Computed values

- Si-doped polar orthorhombic (Pca2_1) Hf0.5Zr0.5O2 with Si on 6.25% of the cation sites and uncompensated vacancies on 3.12% of the O sites, fully relaxed Hf15Zr15Si2O62 supercell, one special quasi-random structure: r2SCAN (remark: not checked against measurements; the polar phase is strongly distorted) calculated bandgap energy (counting any defect levels) 1.59 eV
- F-covered monoclinic HfO2(-111), 18.3 F atoms/nm², reaction Hf(Me2amd)2* + 2 F* → Hf vacancy + HfF2(Me2amd)2(g) (Me2amd = N,N'-dimethylacetamidinate) at a top Hf atom (originally bonded to already come out onto the surface, 6.3 Å from its site, and has 6 F), 1.31 nm² cell of a rebuilt version of the surface: r²SCAN+rVV10 (remark: not checked against measurements; includes a rearrangement of the surface; the surface has many rebuilt forms, and lower ones may exist; the surface is metastable, as it has a lower form) desorption energy of the volatile etch product 4.25 eV
- reaction GeH2(OH)2(g) + e⁻ → GeH2(OH)⁺(g) + OH⁻(g) + e⁻: ωB97M-V//ωB97X-D3(BJ) (remark: not checked against measurements) minimum energy thermochemically required for the reaction at 0 K 10.18 eV
- [Pb(H2O)6]²⁺ + C2H4NO2⁻ = [Pb(C2H4NO2)(H2O)3]⁺ + 3 H2O (aqueous), ligand, in any protonation state: glycinate: DLPNO-CCSD(T)/CBS//B3LYP-D4 plus ωB97M-V/SMD solvation with no outer waters (remark: the same calculation in ωB97M-V/SMD missed its lab check; the method's mean absolute error on like measurements is 9.5 log units) log K for binding at 25 °C 14.3
- low-density a-InGaZnO4 model with ρ = 5.24 g·cm⁻³, O atom (neighbours Ga at 1.80 Å (which has 4 O), Zn at 1.95 Å (4 O), Ga at 1.95 Å (5 O)), quenched sample no. 2, free of defects, convolved with a 1 eV broadening function, energies calibrated on the observed peak of ZnO: r²SCAN with half a core hole (remark: such values missed their lab check; a learned potential made the glass) O K-edge absorption onset at a cross section of 0.25 Mb 532.67 eV, centroid energy of the O K-edge absorption spectrum between 528 and 548 eV 538.90 eV, energy of the absorption maximum in the single-peaked O K-edge spectrum 535.6 eV
- HfO2 in the polar orthorhombic Pca2_1 structure with Gd replacing 6.25% and Ce replacing 3.12% of the cations, charge-balanced by vacancies on 1.56% of the O sites, fully relaxed, one Hf29Gd2CeO63 SQS, uniform switching through the tetragonal P4_2/nmc structure: HSE06 on r²SCAN+rVV10 geometries (remark: not checked against measurements) ferroelectric switching barrier 59.5 meV per formula unit
- monoclinic HfO2 (P21/c), C on O's site next to Zr on Hf's site, charge +4, at a 3-fold site of O, C1 symmetry, local vibrational mode: the 3rd highest of 3: r2SCAN (remark: may lie within the host's longitudinal optical band) fractional contribution to the kinetic energy of the mode from one oxygen atom located 1.30 Å from the defect carbon 0.45, fractional contribution to the kinetic energy of the mode from one oxygen atom located 1.32 Å from the defect carbon 0.39, fraction of the mode's kinetic energy localized on the defect's C atom 0.12
- amorphous In-Ga oxide (In:Ga = 1:1), O atom (bonded to 1 In and 2 Ga; 2.51 Å from the defect) at an O vacancy (charge +2; the missing O was bonded to 3 In; nearest metals In at 1.9 Å, In at 2.3 Å, In at 2.4 Å, In at 3.1 Å and Ga at 3.2 Å): LAK on r²SCAN geometries (remark: such values missed their lab check; a learned potential made the glass) C_Q(¹⁷O) 3.63 MHz
- gas-phase dissociative electron attachment e⁻ + GeMe3(O2CH) → GeMe3 + O2CH⁻: r²SCAN-D4//ωB97X-D3(BJ) (remark: not checked against measurements) minimum energy thermochemically required for the reaction at 0 K 1.01 eV
- S substituting for Al at the coincidence interface of Al-terminated θ-CuAl2(001) with O-terminated α-quartz SiO2(0001), solute on an Al site 0.3 Å from the interface, one per 1.08 nm², 3:5 cell match, 15° rotation, SiO2 strain 3.5% and -0.4%: r2SCAN (remark: not checked against measurements; an idealized interface, with no sites tried inside the SiO2; the partner has distorted) segregation energy from substitutional solution in the CuAl2 bulk (negative when the solute is bound) -1.94 eV
- NH3 on β-Si3N4(0001) with 6.0 H atoms bonded to surface Si and 6.0 NH groups per nm², intact molecule, surface coverage 0.67 nm^-2: r²SCAN+rVV10 shortest nonbonded N···H distance between adsorbate N and surface H 2.51 Å, largest N-H bond length change upon adsorption 0.002 Å
- an isolated pair of neutral Na and Ag atoms, lowest electronic state found, relative to the separate atoms: scalar-relativistic Hartree-Fock (remark: not checked against measurements) pair potential V(r) at r = 0.5 Å 1013.6 eV, pair potential V(r) at r = 0.6 Å 573.6 eV, pair potential V(r) at r = 0.7 Å 344.2 eV, pair potential V(r) at r = 0.8 Å 216.0 eV, pair potential V(r) at r = 0.9 Å 140.1 eV, pair potential V(r) at r = 1 Å 92.36 eV
- the reaction SiClCH3* → CH3* + SiCl* on Si-terminated Mo3Si(110): harmonic transition-state theory on rev-vdW-DF2 (remark: this method missed its lab check on barriers) log10 of the rate constant of the forward reaction in s⁻¹ at 200 °C -0.5, log10 of the rate constant of the forward reaction in s⁻¹ at 300 °C 1.8, log10 of the rate constant of the forward reaction in s⁻¹ at 400 °C 3.4, log10 of the reverse reaction rate per site in s⁻¹ at unit coverages and 300 °C 3.0
- isolated neutral Rh–In atom pair, for the lowest state found, signed by the polarity of the indium end: scalar-relativistic r²SCAN electric dipole moment at an internuclear distance of 0.8 Å 0.68 D, electric dipole moment at an internuclear distance of 0.9 Å 0.05 D, electric dipole moment at an internuclear distance of 1 Å -1.43 D, electric dipole moment at an internuclear distance of 1.1 Å -0.89 D, electric dipole moment at an internuclear distance of 1.2 Å -0.50 D, electric dipole moment at an internuclear distance of 1.3 Å 0.14 D
- Cu2O(100) with 5.6 bridging OH per nm² (a model of copper's native oxide), reaction O-[C3H9Si]* + Ru(EtCp)2 → O-Ru(EtCp)* + [C3H9Si]EtCp (Ru(EtCp)2 = bis(ethylcyclopentadienyl)ruthenium) at a full inhibitor layer of (dimethylamino)trimethylsilane (bound by SiMe3(NMe2) + H* → SiC3H9* + C2H7N; 2.8 per nm²), 1.43 nm² cell: r²SCAN+rVV10 (remark: not checked against measurements; from a constrained structure, not a true saddle) transition-state energy referenced to the reactants at infinite separation 4.94 eV, barrier height measured from the adsorbed state 5.62 eV
- noncrystalline SiO2 with a surface Si-CH3 concentration of 4.1 per nm², tricarbonyl(trimethylenemethane)ruthenium adsorbed, A = 1.45 nm² per cell: transition-state theory on rev-vdW-DF2//r²SCAN+rVV10 (remark: not checked against measurements; one patch of a glass that a learned potential made; the slab may have a lower form) log10 of the molecular desorption rate constant in s⁻¹ at 150 °C 12.4
- InSb, silicon interstitial defect (Si_i), chemical potentials referenced to the elemental phases: HSE06 (remark: an unsure finite-size correction; a lower state may be missing; not checked against measurements) defect formation energy at mid-gap 2.42 eV, equilibrium charge state for a mid-gap Fermi level 2 e, energy of formation for net charge +2 with the electron chemical potential at the VBM 2.06 eV
- gaseous RhH(CO)2, name: dicarbonylhydridorhodium: binary-encounter-Bethe (BEB) theory on Hartree-Fock orbitals with an ωB97M-V threshold (remark: not checked against measurements; Hartree-Fock's electronic state may differ from DFT's) kiz (Maxwellian, Te = 2 eV) 4.1e-16 m³/s, kiz (Maxwellian, Te = 3 eV) 2.7e-15 m³/s, kiz (Maxwellian, Te = 5 eV) 1.5e-14 m³/s, kiz (Maxwellian, Te = 10 eV) 7.4e-14 m³/s
- otherwise H-covered Si(001)-2×1, band of the wag of BH2 bonded to Ge and Si (one mode per cell) at the reacting site after the step B2H6(g) → BH3* + BH3(g) (at the two atoms of one dimer (bare Si and bare Ge)), 2.4 nm² cell: PBEsol (remark: not checked against measurements; the product may have lower forms; rough, from few k-points) IR band intensity per simulation cell (sum over both field directions parallel to the surface) 29 km/mol
- reaction AlH(N(CH3)3)* → Al(N(CH3)3)* + H* on Al-terminated Al3Ti(110): rev-vdW-DF2 (remark: the saddle has no imaginary mode on a rigid slab) Al-H bond length in the transition state (breaking bond) 3.40 Å, q_Bader(ads) at the TS -0.83 e, zero-point energy contribution to the forward activation barrier -0.02 eV
- gas-phase reaction Ti(N(CH3)2)4 + C6H5OH → Ti(OC6H5)(N(CH3)2)3 + HN(CH3)2, second reactant: a molecular model of a phenolic hydroxyl; surface modeled: an oxidised carbon mask, or a resist: ωB97X-D3(BJ) Ti-O bond length in the first product (bond formed by the reaction) 1.86 Å, Mayer bond order (MBO) of the newly formed Ti–O bond in the first product 0.77, Hirshfeld partial charge on the Ti atom of the first product 0.53 e, length of the newly formed H–N bond in the second product 1.01 Å, MBO(H–N) for the new bond in the second product 0.98
- Co(CH3N(CH3)CH2CHN(CH3)CH3)Cl2* dissociation to CoCl2* and CH3N(CH3)CH2CHN(CH3)CH3* on Si-terminated CoSi2(111): optB88-vdW//rev-vdW-DF2 (remark: the same calculation in rev-vdW-DF2 missed its lab check; a bond is so stretched that an adsorbate may be little more than its pieces; the barrier may be far too high, as the path may not begin at the reactant's lowest pose; no saddle was found on the path) energy barrier of the proposed pathway from the adsorbed reactant 0.64 eV
- reaction Ta((CH3)3CN)(N(CH3)2)(NH)* → Ta((CH3)3CN)(N(CH3)2)N* + H* on N-terminated ε-TaN(10-11): optB88-vdW//rev-vdW-DF2 (remark: this method puts whole depositions too far uphill) reaction energy E_rxn, non-interacting separate adsorbates -0.48 eV
- gaseous Mo(MeCp)(CO)(NO), name: carbonyl(methylcyclopentadienyl)(nitrosyl)molybdenum: binary-encounter-Bethe (BEB) theory on Hartree-Fock orbitals with an ωB97M-V threshold (remark: not checked against measurements; its ionization threshold is unsure; Hartree-Fock's electronic state may differ from DFT's) total electron ionization cross section at 8 eV 0.215 Å², total electron ionization cross section at 10 eV 1.09 Å², total electron ionization cross section at 12 eV 2.51 Å², total electron ionization cross section at 15 eV 4.53 Å², total electron ionization cross section at 20 eV 8.81 Å², total electron ionization cross section at 30 eV 15.9 Å²